Calculated properties

Ti₄SnO₁₀ (P-42₁m, No. 113) by DFT-r2SCAN -> formation energy -3.01 eV per atom
ullmannite-type IrSbSe (P213) by r²SCAN+rVV10 -> formation energy -0.55 eV per atom